wurtzite AlSb (P63mc), -1.5% biaxial strain in the (10-10) plane; PET-MAD-S 1.6+D3(BJ) (machine-learned potential); lowest zone-center optical phonon frequency (negative if imaginary): 45.94 cm^-1
tetragonal TlMnTaO$_4$ (P4$_3$22, no. 95); r2SCAN; largest local spin magnetic moment μ$_{spin}$: 4.550 Bohr magnetons